Calculated properties

With DFT (r2SCAN), we obtain for an O atom (bonded to 1 In, 2 Ga and 1 Zn; 3.99 Å from the defect) at interstitial H (charge -1; as a hydroxyl; nearest metals Zn at 2.3 Å, In at 2.4 Å, In at 2.5 Å, In at 3.0 Å and In at 3.2 Å) in a-InGaZnO (In:Ga:Zn = 3:1:1) (remark: not checked against measurements; a learned potential made the glass; it may ionize in a larger cell; metals trap two of the electrons, and in HSE06 such forms are almost never as stable as charge +1; without the cell's charged background, about 0.2 eV higher per unit of positive charge; with the core hole its sign may differ) an initial-state O 1s binding-energy shift (relative to its element's mean in the defect-free film) of 0.11 eV and an initial-state O 1s binding-energy shift (relative to the same atom without the defect) of -0.10 eV.
With r2SCAN-D4/SMD//B3LYP-D4, we obtain for the rupture of the Si–Br bond of the post-halogen-etch silicon model cluster Si(SiH3)3–Br by HF(aq) (plus 4 explicit H2O, etchant conc. 1 M, proceeding associatively) (remark: this method missed its lab check; rough, as its top isn't a saddle) a Gibbs energy barrier at 25 °C (largest rise from the reactants or any minimum reached first) of 33.2 kJ/mol and a log10 of the Eyring rate per bond in s⁻¹ (25 °C, 1 mol/L of etchant) of 7.0.
Calculations on hafnium-doped wurtzite Al0.75Sc0.25N (6.25% of the cation sites) with 2.08% compensating cation vacancies ((0001) film, biaxial strain ε = -1%, one Al32Sc12Hf3N48 quasirandom cell, lowest-lying unconstrained +P to −P path found, 48 f.u.) with HSE06 on r2SCAN+rVV10 geometries (remark: not checked against measurements) yield a switching barrier of 61.8 meV per formula unit.
With r2SCAN+rVV10, we obtain for the reaction Si-H* + SiH(NMe2)3 → Si-NMe2* + SiH2(NMe2)2 (ligand's swap with surface hydrogen) on Si(100)-2×1 slab with the dangling bond of every dimer atom saturated by one H (cell area 1.18 nm²) a change in the cell's outward dipole (after the step, with any gaseous product gone, from the surface before the step) of 0.19 e Å.
With DD-r2SCAN, we obtain for a S_O center in monoclinic Ga2O3 (O site with Ga coordination number 3 and average bond distance 1.91 Å, supercell moment 1 μB for charge +3, 0 μB for charge +2) (remark: one charge is never the lowest (negative U); such barriers missed their lab check, and real ones can be far lower) a classical capture barrier from the configuration-coordinate curves (electron capture at charge +3) of 1.83 eV and a Marcus capture barrier (electron capture at charge +3) of 1.96 eV.
Calculations on a Ru_C center in cubic C in Fd-3m (charge +1, spin 1/2, about D2d symmetry, nucleus: C with 4 C at 1.52 to 1.56 Å, 2.57 Å from the atom with the most spin, mean of 4 alike) with DD-PBE0 on HSE06 geometries yield an isotropic ¹³C hyperfine coupling a of 30.2 MHz, an axial ¹³C hyperfine coupling b (A∥ = a + 2b) of 4.15 MHz and a net spin on the atom (in its Voronoi cell) of 0.029 electrons.
Calculations on the Mg_Zr-N_O associate in monoclinic ZrO2 (charge +2, spin 1/2, on the O site with 3 Zr at a mean 2.09 Å, about C1 symmetry, nucleus: Mg with 4 O at 1.94 to 2.03 Å and 1 N at 2.03 Å, part of the defect, 2.03 Å from the atom with the most spin) with PBEsol on HSE06 geometries (remark: the isotropic part lacks core polarization) yield an isotropic ²⁵Mg hyperfine coupling a of -12.5 MHz and an axial ²⁵Mg hyperfine coupling b (A∥ = a + 2b) of -1.39 MHz.
With DFT-PBEsol, we obtain for a Ti vacancy in a stack of monoclinic HfO2(010) between TiN(001) electrodes with 7.5 more O per nm² (4.4 Å inside the electrode from interface 1, at a site bonded to 6 N, 9.4×10¹³ per cm²) (remark: one site in one model; only its sign was checked against measurements) a shift of the electron barrier (positive if the effective work function rises) of 0.03 eV.
With r2SCAN+rVV10, we obtain for CuScP2Se6 (monolayer, CuInP2S6-type) (antipolar form, alternate rows of cells reversed, at the polar phase's lattice) (remark: not checked against measurements) an energy relative to the polar form of -63.2 meV per 10-atom cell.
Calculations on the Si2H6* + F* → SiH3SiH2* + HF* step on the (110) facet of tetragonal-phase MoSi2 with Mo/Si termination with harmonic transition-state theory on RPBE//rev-vdW-DF2 (remark: an adsorbate has partly split) yield a log10 of the forward rate constant in s⁻¹ (200 °C, per site at unit coverages) of 1.8, a log10 of the forward rate constant in s⁻¹ (300 °C, per site at unit coverages) of 3.8, a log10 of the forward rate constant in s⁻¹ (400 °C, per site at unit coverages) of 5.1 and a log10 of the backward rate constant in s⁻¹ (300 °C, per site at unit coverages) of 8.9.
With binary-encounter-Bethe (BEB) theory on G0W0 levels//ωB97X-D3(BJ), we obtain for gaseous TiCl(OMe) (name: chloro(methoxo)titanium) (remark: not checked against measurements) an electron-impact ionization rate coefficient (Maxwellian electrons, kT = 2 eV) of 5e-16 m³/s, an electron-impact ionization rate coefficient (Maxwellian electrons, kT = 3 eV) of 3.4e-15 m³/s, an electron-impact ionization rate coefficient (Maxwellian electrons, kT = 5 eV) of 2e-14 m³/s and an electron-impact ionization rate coefficient (Maxwellian electrons, kT = 10 eV) of 9.3e-14 m³/s.
Calculations on the exchange reaction SiH2(CH3)2(g) + AlH3(g) → SiH3CH3(g) + AlH2(CH3)(g) with r2SCAN-D4//ωB97X-D3(BJ) (remark: not checked against measurements) yield an activation enthalpy at 298 K (from separated reactants, singlet path) of 65.7 kJ/mol.